First-principles data

According to DFT-HSE06, erbium substituting for barium (ErBa) in tetragonal perovskite barium titanate (remark: the perfect host is probably unstable at 0 K) has a minimum Er–O interatomic distance in charge state +1 of 2.27 Å, a displacement of Er from the lattice site in charge state +1 of 0.57 Å, a minimum Er–O interatomic distance in charge state 0 of 2.25 Å and a displacement of Er from the lattice site in charge state 0 of 0.58 Å.
At the DFT-HSE06 level, erbium substituting for cerium (ErCe) in ceria (CeO₂) (Fm3̄m) shows a minimum Er–O interatomic distance in charge state -1 of 2.38 Å and a displacement of Er from the lattice site in charge state -1 of 0.00 Å.
According to DFT-HSE06, erbium substituting for tantalum (ErTa) in orthorhombic strontium bismuth tantalate (Cmc2₁) has a minimum Er–O interatomic distance in charge state 0 of 2.13 Å, a displacement of Er from the lattice site in charge state 0 of 0.24 Å, a minimum Er–O interatomic distance in charge state -2 of 2.13 Å and a displacement of Er from the lattice site in charge state -2 of 0.11 Å.